DFT results

formula, space group, theory, formation energy per atom [eV per atom]
SrLu2O4 (strontium lutetium oxide), Pnma, DFT-r2SCAN, -3.62
La2Ni3Ga5, Ibam, DFT-r2SCAN, -0.62